Q: What does PBE+D3(BJ) give for H16AsP3F4 [Cm]?
A: The average nearest-neighbor distance around P (CN = 3) is 1.422 Å and the average nearest-neighbor distance around As (CN = 3) is 1.519 Å.

Task: estimate the r2SCANh result for the Ge_{P} defect (site 1 of 2) in In3P2As [P3m1] (25% Ge doping) (remark: doubtful: a missing or small moment may come from starting with too little spin, or none).
Answer: cell spin magnetic moment 0.000 μB and maximum local spin moment 0.000 μB

Task: estimate the GGA-PBE result for the neutral Vac_{H} defect in Sc2H3P3O9 [P63/m] (supercell of 34 atoms).
Answer: mean outward relaxation of the nearest neighbours around the defect -0.010 Å and maximum host-atom displacement 0.018 Å

Task: estimate the GGA-PBEsol result for the (100) surface of Ga3NSb2 [I-4m2] (3.9 Å film) (remark: doubtful).
Answer: density of electronic states g(E) within roughly 0.2 eV on either side of the Fermi level 0.101 states/eV per atom

Task: estimate the GGA-PBEsol result for a (010)-oriented D011 NiAl3 surface (7.3 Å thick).
Answer: density of electronic states g(E) within roughly 0.2 eV on either side of the Fermi level 0.485 states/eV per atom

Q: What does r²SCAN give for the Pb_{Al} defect in MoAlB MAB phase [Cmcm] (site fraction 1/10)?
A: The density of electronic states g(E) within roughly 0.4 eV on either side of the Fermi level is 0.227 states/eV per atom.

Q: What does PBE+D3 give for InAl3C3 [P-6m2]?
A: The density of electronic states g(E) within roughly 0.4 eV on either side of the Fermi level is 0.253 states/eV per atom.

Q: What does HSEsol give for SiSbAsO7 [P63] (remark: doubtful: it includes the strain energy of another functional's geometry)?
A: The energy of mixing ΔE_mix (reference states: SiSb2O7 and SiAs2O7, both in space group P63/m) is 16.87 meV per atom.

Q: What does LAK give for LiGd3Ag4 [Im-3m] (remark: doubtful)?
A: The density of electronic states g(E) within roughly 0.4 eV on either side of the Fermi level is 0.623 states/eV per atom.

Q: What does GGA-PBEsol give for ordered Cs0.5Na0.25Li0.25HO [Cm]?
A: The formation energy from the elements is -1.36 eV per atom.

Task: estimate the GGA-PBEsol result for Zr5Al2C3 [R-3m].
Answer: unit-cell parameter a 3.302 Å and c 51.47 Å

Q: What does HSE give for rhombohedral SbI3 [R-3]?
A: The calculated smallest direct gap is 2.574 eV.
When it is measured, the band gap is 2.3 eV.

Q: What does GGA-PBEsol give for a (11-20)-oriented MnSb surface [P63/mmc] (6.0 Å thick)?
A: The average nearest-neighbor distance ⟨dNN⟩ is 2.658 Å, the slab thickness between the outermost nuclei is 4.099 Å and the closest atom–atom distance is 2.628 Å.

Task: estimate the rev-vdW-DF2 result for ordered WSe0.5Te1.5 [Pm].
Answer: density of electronic states g(E) within roughly 0.4 eV on either side of the Fermi level 0.263 states/eV per atom

Task: estimate the GGA-PBEsol result for the neutral Ti_{i} defect in WTiC2 [P-6m2] (supercell of 32 atoms).
Answer: density of electronic states g(E) within roughly 0.4 eV on either side of the Fermi level 0.369 states/eV per atom

Task: estimate the HSE result for the (0001) surface of alpha-quartz GeO2 [P3121] (5.7 Å film).
Answer: IP 9.32 eV

Task: estimate the r²SCAN result for a (100)-oriented RuNi2Si6 surface [I4/mmm] (3.9 Å thick) (remark: doubtful: it includes the strain energy of another functional's geometry).
Answer: γ_surf 1.45 J m⁻²

Task: estimate the PBE+D3(BJ) result for a neutral S vacancy (next to 3 V) in MoVS4 [P-6m2] (24-atom cell, from the pure elements).
Answer: defect formation enthalpy ΔHf 2.05 eV

Task: estimate the GGA-PBEsol result for a (11-20)-oriented BaAg2S2 surface [P-3m1] (8.6 Å thick).
Answer: γ_surf 0.48 J m⁻²

Task: estimate the HSEsol result for the neutral Vac_{H} defect in Cu4NH [P-42m] (biaxially strained by +1.2% in the (001) plane, cell of 24 atoms).
Answer: cell spin magnetic moment 0.997 μB and maximum local spin moment 0.103 μB

Q: What does r2SCAN+D3(BJ) give for the Ga_{Zn} defect in ZnSn3O4 [I4mm] (site fraction 1/4)?
A: The cell spin magnetic moment is 1 μB and the maximum local spin moment is 0.116 μB.

Task: estimate the GGA-PBEsol result for the (100) surface of HfVO4 [Cmmm] (6.5 Å film).
Answer: γ_surf 0.55 J m⁻²

Task: estimate the GGA-PBEsol result for the P_{Ge} defect (site 4 of 4) in Ge2Si5 [Imm2] (site fraction 1/8).
Answer: substitution energy E_sub 0.14 eV

Task: estimate the GGA-PBE result for the (100) surface of Ga2Al3P2As3 [Imm2] (8.0 Å film).
Answer: EA 4.12 eV